DFT-PBE predicts that V₂TaNbC₄ (P4/mmm) has a density of states N(E) averaged over approximately EF ± 0.2 eV of 0.520 states/eV per atom.